Calculated properties

[r2SCAN] SnCuHf [P63mc]: states at Fermi level with spin-orbit coupling = 0.31 per eV per atom